DFT results

1. Y2Hg2In in P4/mbm, -3% biaxial strain in the (100) plane: DFT-r2SCAN electronic DOS in a window of about ±0.2 eV centered on the Fermi energy 0.612 states/eV per atom, E_strain 14.33 meV atom⁻¹, average in-plane stress (σ_xx + σ_yy)/2 (tensile > 0) -3.028 GPa
2. ZnWO₄ in I4₁/a, #88: DFT-r2SCAN theoretical energy band gap 2.35 eV